The reaction [C2H5O]* + HfCl4 → Cl* + [C2H5O]HfCl3 at a full inhibitor layer of ethanol (bound by EtOH + OH* → C2H5O* + H2O; 5.9 per nm²), less one molecule per cell, on a-HfO2 with an OH site density of 6.7 sites/nm² (1.19 nm² supercell) was studied in r2SCAN+rVV10 (remark: not checked against measurements; in the adsorbed product the ligand only bridges to the surface; one patch of a glass that a learned potential made), where its reaction energy (from the separated reactants to the adsorbed products) equals -1.70 eV.
Within GGA-PBEsol, the band of the O-H stretch of weakly hydrogen-bonded OH bonded to two Zr (one mode per cell) at the reacting site after the step O-H* + HfCl4 → O-HfCl3* + HCl on hydroxylated m-ZrO2(-111) (4.5 μ-OH per nm²) (cell area 1.3 nm²) (remark: not checked against measurements; the product may have lower forms) is found to have an infrared intensity (per cell, field normal to the surface) of 53 km/mol.
Within HISS, an O vacancy with added H near the interface of amorphous Al2O3 on bixbyite In2O3(001) (2.4 Å into the bixbyite In2O3 from interface 1) (remark: one site in one model; the passivant doesn't stay bonded at the defect; its depth differs with its charge; not checked against measurements) is found to have a binding energy (positive if bound) relative to a free H atom (Fermi level at the VBM of bixbyite In2O3) of 5.63 eV and a binding energy (positive if bound) relative to a free H atom (Fermi level at mid-gap of bixbyite In2O3) of 3.85 eV.
Within LC-ωPBE-D3(BJ)/SMD//B3LYP-D4, Si(OH)F-Si bond hydrolysis on model Si(100) (edge of a Si10 cage, H caps, water as reactant and solvent) (adduct-free direct route in pure H₂O, 3 explicit waters in addition to the reactants) (remark: this method missed its lab check; the change with temperature is unreliable) is found to have a log10 of the Eyring rate per bond in s⁻¹ (80 °C, in pure water) of -1.8 and a log10 of the Eyring rate per bond in s⁻¹ (160 °C, in pure water) of -0.7.
Within HSE06 on r2SCAN geometries, a Ga atom (bonded to 5 O at 1.87 to 2.09 Å) in amorphous 1:3:2 indium-gallium-zinc oxide (quenched sample no. 4, free of defects) (remark: such values missed their lab check; a learned potential made the glass) is found to have a quadrupole coupling C_Q of ⁷¹Ga of -13.3 MHz.
Within r2SCAN+rVV10, one Kr atom in amorphous Si4O5N2 (at one cell's lowest site, centred 3.15 Å from the nearest atom of the undisturbed glass, closest contact Kr to O 3.20 Å, at rest) (remark: a learned potential made the glass) is found to have a Bader charge of Kr of 0.02 e, a largest displacement of an atom of the glass of 0.05 Å and a strain energy of the glass of 0.01 eV.
Y adatom on free-standing single-layer hexagonal BN with a four-atom vacancy (one N plus its three nearest neighbours) whose 6 rim atoms are singly H-terminated (as adsorbed) was studied in r2SCAN+rVV10 (remark: this method missed its lab check), where its distance from the sheet's mid-plane equals 2.50 Å.
Within a collision-limit estimate on ωB97M(2)//PBE0-D3(BJ), the gas-phase reaction MoCl(OiPr)4 → MoCl(OiPr)3 + OiPr (remark: not checked against measurements) is found to have a log10 of an upper bound on the high-pressure rate constant in s⁻¹ (200 °C) of -12.7, a log10 of an upper bound on the high-pressure rate constant in s⁻¹ (300 °C) of -7.0 and a log10 of an upper bound on the high-pressure rate constant in s⁻¹ (400 °C) of -2.9.
Lithium on a ruthenium site at an I1-type (0001) stacking fault in elemental ruthenium (Ru) (P63/mmc) was studied in RPBE on r2SCAN geometries (remark: not checked against measurements; the reference site may not be converged), where its segregation energy (on the site nearest the fault plane, negative if bound) equals -0.204 eV and its segregation energy (on the lowest site near the fault, negative if bound) equals -0.199 eV.
NEt3 adsorbed on amorphous SiO2 with 4.1 OH per nm² (coverage 0.69 per nm², reacted: C6H16N (with H from the surface, unbound)) was studied in rev-vdW-DF2//r2SCAN+rVV10 (remark: the same calculation in r2SCAN+rVV10 missed its lab check; one small patch, and a learned potential made the glass; the surface is metastable, as it has a lower form; other products may be lower), where its reactive adsorption energy from the gas (negative if exothermic) equals -1.50 eV.
Within scalar-relativistic CCSD(T), a free pair of neutral strontium and osmium atoms (lowest electronic state found, classical scattering, repulsive part of the potential, vs. center-of-mass energy) (remark: not checked against measurements) is found to have a momentum-transfer cross section (at 100 eV) of 4.88 Å², a momentum-transfer cross section (at 300 eV) of 3.25 Å² and a momentum-transfer cross section (at 1000 eV) of 1.89 Å².
Within RPBE//r2SCAN+rVV10, the removal of one surface atom as Ir(g) on Ir(111) surface carrying 3.9 adsorbed iodine atoms per nm², with no termination before adsorption (0.76 nm² surface cell) (remark: not checked against measurements; an upper bound) is found to have a removal energy (at the easiest site found, with any ligands taken from the surface) of 7.29 eV.